First-principles data

| Formula | Symmetry | System | Theory | Remark | Result |
|---|---|---|---|---|---|
| gallium(III) arsenide (GaAs) | - | pair made of a vacant arsenic site and substitutional boron on the gallium site (Va_{As}–B_{Ga}), total magnetic moment 1 μB for q = 0 and 0 μB for q = -1, metastable configuration at q = 0 | HISS | the same atoms are lower as another defect; a lower electronic state was found; the pair isn't bound at some charges; one vibration describes it poorly; the carrier moves to other atoms on the way, and a lower barrier may exist; such barriers missed their lab check, and real ones can be far lower | classical capture barrier from the configuration-coordinate curves (hole capture at charge -1) 1.44 eV; Marcus capture barrier (hole capture at charge -1) 0.16 eV |
| α-aluminum oxide | - | pair made of substitutional silicon on the aluminum site and substitutional nitrogen on the oxygen site (Si_{Al}–N_{O}), charge -1, spin 1/2, about C1 symmetry, nucleus: Al with 6 O at 1.84 to 1.97 Å, 3.34 Å from the atom with the most spin | HSE06 | this charge is never the stable one; the isotropic part lacks core polarization | isotropic ²⁷Al hyperfine coupling a 21.9 MHz; axial ²⁷Al hyperfine coupling b (A∥ = a + 2b) 1.29 MHz |
| additional F adatom on Al/Ir-terminated IrAl(110) already covered with 11.7 F per nm² | - | A = 1.02 nm² | optB88-vdW//rev-vdW-DF2 | the same calculation in rev-vdW-DF2 missed its lab check on clean surfaces; the surface itself rearranges; the layer rearranges into a lower form than its reference; an adsorbed state may be short-lived; the layer has a lower arrangement that the search missed; may include a further rebuilding of the surface | adsorption energy (negative if bound) -4.52 eV; change in adsorption energy from the clean surface (positive if weaker) 0.07 eV |
| gas-phase protolysis Ru(CH3)Cp(CO)2 + HBr → RuCpBr(CO)2 + CH4 | - | - | transition-state theory with Eckart tunneling on ωB97M-V//ωB97X-D3(BJ) | this method missed its lab check on rates | log10 of the rate constant in cm³ molecule⁻¹ s⁻¹ (100 °C, high-pressure limit) -22.8; log10 of the rate constant in cm³ molecule⁻¹ s⁻¹ (200 °C, high-pressure limit) -20.8; log10 of the rate constant in cm³ molecule⁻¹ s⁻¹ (300 °C, high-pressure limit) -19.5; log10 of the rate constant in cm³ molecule⁻¹ s⁻¹ (400 °C, high-pressure limit) -18.6 |
| (Hf, C)-codoped Al0.67Sc0.33N in the layered hexagonal structure (buckling fixed at zero, 8.33% cation and 8.33% anion substitution, respectively) | - | zero stress, one Al28Sc16Hf4C4N44 special quasirandom structure (SQS) | HSE06 on r²SCAN+rVV10 geometries | not checked against measurements | highest filled level relative to the wurtzite phase's (aligned at the anions) 0.82 eV; lowest empty level relative to the wurtzite phase's (aligned at the anions) -0.72 eV |
| O vacancy with added NH near the a-HfO2/a-InGaZn4O7 interface | - | 0.2 Å deep in a-HfO2, measured from interface 1 | r²SCAN | one site in one model; shallow levels aren't counted; the passivant doesn't stay bonded at the defect; the defect moves or rebonds away from this site; a nearby site is lower; a lower state of another sort isn't counted; includes a wider rearrangement of the stack; its depth differs with its charge | stable charge with the Fermi level at the VBM of amorphous InGaZn4O7 5 e |
| titanium disilicide (TiSi2) | Cmcm | substitutional gallium on the titanium site (Ga_{Ti}), chemical potentials bounded by the elemental phases or spontaneous vacancy formation, competing compounds not considered | RPBE on r²SCAN geometries | not checked against measurements | solution energy (Ti-rich, Ga from bulk Ga) 4.15 eV; solution energy (Si-rich, Ga from bulk Ga) 2.77 eV |
| Zr(NEtMe)4 adsorbed on GaN(0001), with NH2 on three in four of the top Ga atoms and NH3 on the rest | - | coverage 0.95 per nm², intact | r²SCAN+rVV10 | the slab has an unscreened polarization field | net Bader charge on the adsorbate -0.01 e; vacuum level shift on adsorption -0.13 eV |
| gas-phase reaction CH2CHNCCH2 → CH2CNH + C2H2 | - | - | CCSD(T)//PBE0-D3(BJ) | the same calculation in ωB97M-V missed its lab check on main-group barriers | activation enthalpy at 298 K (one step) 353.6 kJ/mol |
| bare MgO(100) | - | one impact of a neutral 15 eV Ar atom, incident along the normal, aimed at a point 0.1 Å from the highest atom, which is O, on a line that passes 0.09 Å from O at the top and 0.10 Å from Mg 2.1 Å below the top, slab at 0 K, depths below the host's highest atom, negative above it | r²SCAN molecular dynamics | the total energy wasn't well conserved; one trajectory, not a mean | kinetic energy of the slab (at 1.3 fs) 0.00 eV; kinetic energy of the slab (at 8.9 fs) 0.00 eV; kinetic energy of the slab (at 16.7 fs) 0.04 eV; kinetic energy of the slab (at 25.2 fs) 1.62 eV; kinetic energy of the slab (at 27.3 fs) 2.69 eV; kinetic energy of the slab (at 52.2 fs) 4.39 eV |
| tantalum disilicide (TaSi2) | P6222 | free-standing (0001) nanofilm (thickness 1.31 nm), 6 atomic layers thick, [10-10] transport direction, T = 300 K | r²SCAN | not checked against measurements | ballistic conductance per width 8.82 G₀/nm; ballistic conductance per cross-sectional area 0.521 ×10¹⁵ S/m²; ratio to the bulk's ballistic conductance per area 1.47; ratio to the bulk's conductivity (at the same constant relaxation time) 1.06 |
| the reactant complex of the gas-phase ligand exchange SiH2(CH3)(N(CH3)2) + Al(CH3)3 → SiH(CH3)2(N(CH3)2) + AlH(CH3)2 | - | singlet | PW6B95-D3(BJ)//ωB97X-D3(BJ) | not checked against measurements | enthalpy at 298 K relative to the separated reactants -98.2 kJ/mol |